DFT results

[DFT-PBEsol] hexagonal SrCuGe(11-20) surface (P6_3/mmc, No. 194), 6.2 Å film: workfunction = 3.3 eV